Calculated properties

With r2SCAN, we obtain for In2AlGaS6 [P1] an elastic Debye temperature of 258.7 K.

With PBEsol, we obtain for Al2S2Te [I4_1md] an elastic Debye temperature of 279.0 K.